Calculated properties

monoclinic B<sub>2</sub>P<sub>2</sub>O<sub>7</sub>F<sub>2</sub> [C2] | r²SCAN, of the electrons alone, at long wavelengths | birefringence magnitude: 0.049 | n: 1.520
LiCaAlF<sub>6</sub> (LiCAF), temperature: 300 | DFT (r2SCAN) | lattice thermal conductivity κ<sub>L</sub> in the c direction at room temperature from the phonon BTE with the r2SCAN functional: 4.88 W m-1 K-1; vs experimental value: thermal conductivity 5.1 W/(m K) (single crystal, along c)
Li2BaS2 [I4/mmm] | hybrid DFT (HSE06) | calculated smallest direct band-gap energy E<sub>g</sub>,dir: 2.93 eV
hexagonal SrClF<sub>3</sub> [P-6m2], (11-22)-oriented surface | DFT (r2SCAN) | E<sub>surf</sub>: 0.37 J/m2